Computed values

* GaB4P5 (R3m, no. 160), ε_biax = -1.5% in the (0001) plane, all other strains zero: MS0 density of states within about 0.2 eV of the Fermi level 0.080 states/eV per atom
* NbAg2 (P6/mmm, no. 191), sheared by +3.38% between the [0001] and [1-100] axes: DFT-r2SCAN density of states within about 0.2 eV of the Fermi level 0.287 states/eV per atom, mean Fermi velocity 5.171 10⁵ m/s, energy relative to the unstrained cell 2.305 meV/atom, shear stress 1.284 GPa
* RhCuAl4 (C2/m): BEEF-vdW density of states within about 0.2 eV of the Fermi level 0.299 states/eV per atom
* SrLa2Zn3Ag3 (P-62m, no. 189): DFT-r2SCAN density of states within about 0.2 eV of the Fermi level 0.745 states/eV per atom
* SrPtGa2Si (I4mm), at 2.5 GPa: SCAN density of states within about 0.2 eV of the Fermi level 0.365 states/eV per atom
* Co2GaGe (Fm-3m, no. 225), uniaxial strain ∥ [111]: +1.5%: DFT-PBEsol density of states within about 0.2 eV of the Fermi level 0.414 states/eV per atom, mean Fermi velocity 4.556 10⁵ m/s, spin polarisation near the Fermi level 26.68 %, largest spin moment on one atom 0.616 μB, magnetocrystalline anisotropy (positive for an easy axis) -0.004 meV/atom, magnetocrystalline anisotropy per volume (positive for an easy axis) -0.060 MJ/m³
* TaIr2Al5 (I4/mmm): DFT-PBEsol density of states within about 0.2 eV of the Fermi level 0.154 states/eV per atom, shear modulus (Hill average) 104.5 GPa, Young's modulus (Hill average) 260.5 GPa, elastic constant C11 309.9 GPa, elastic constant C12 113.3 GPa, elastic constant C13 109.8 GPa
* RuRhCo2Al4 (I4/mmm), -1.5% biaxial strain in the (001) plane: DFT-HSE06 density of states within about 0.2 eV of the Fermi level 0.156 states/eV per atom, energy relative to the unstrained cell 7.849 meV/atom, mean in-plane stress, positive in tension -7.098 GPa